Calculated properties

α-cristobalite SiO2(101) surface with 2.4 OSi(CH3)3 and 2.4 OH groups per nm², C atom (in a molecule with no bond to the surface; bonded to 3 H and C; one of 2 alike) of intact adsorbed iPrOH, surface coverage 0.61 nm⁻² / HSE06 ΔSCF on r2SCAN+rVV10 geometries (remark: not checked against measurements; one of several forms of this termination) / core-level C 1s binding-energy shift (relative to C bonded to 3 H and C in gaseous iPrOH): -1.04 eV